DFT results

Calculations on rhombohedral ordered Si₀.₅Ge₀.₅SbSe₃ (R3̄) (ordering with R3̄ symmetry, 100% of pairs unlike) with r2SCAN+D3(BJ) yield an E_f of -0.33 eV per atom.
With PET-OMAD-S (machine-learned potential), we obtain for GaAl3P2Sb2 (Amm2) an E_f of -0.26 eV per atom.
With GGA-PBEsol, we obtain for monoclinic Ba₂BiO₆Ta (C2/m) an E_f of -2.59 eV per atom.
With r²SCAN, we obtain for monoclinic InLaSeTe (Pm) an E_f of -1.44 eV per atom.
Calculations on Co4Sb4SeS3 (R3) with GGA-PBEsol yield an E_f of -0.44 eV per atom.
Calculations on cubic Na₃Te₄V (P4̄3m) with r2SCAN+SOC yield an E_f of -0.68 eV per atom.
Calculations on cubic Co₇Ni (Fm3̄m) with GGA-PBEsol yield an E_f of 0.01 eV per atom.
With GGA-PBEsol, we obtain for trigonal Co₂FeMnPt₈ (P3̄1m) an E_f of -0.09 eV per atom.